Computed values

1. ordered SnZnTe0.5S0.5Se in P3m1, P = 4 GPa: r2SCAN+rVV10 change in volume -10.10 %
2. Zr2WTi2C5 in R3m, uniaxially strained by -1% along [0001]: OFR2 density of states within about 0.2 eV of the Fermi level 0.257 states/eV per atom
3. YPdGa in P-62m: PET-MAD-S 1.6 (machine-learned potential) bulk modulus 91 GPa
4. SrPd2CdAl in I-4m2, cell parameters taken from SrPd2GaAl: DFT (LDA) density of states within about 0.2 eV of the Fermi level 0.425 states/eV per atom
5. C7H7FO4 in P-1: HSE06+D3 volume 10 Å³/atom
6. YCuO3 in R-3c, (0001) in-plane biaxial strain of +0.8%: DFT (PBEsol) volume 11 Å³/atom
7. GeBi2Sb2S7 in P-3m1: DFT (LDA) lowest optical phonon at the zone centre (negative if imaginary) 10.44 cm⁻¹
8. AsOFCl2 in P21/c, P = 4 GPa: rev-vdW-DF2 (remark: doubtful) hole mass (harmonic mean over directions) 4.707 m_e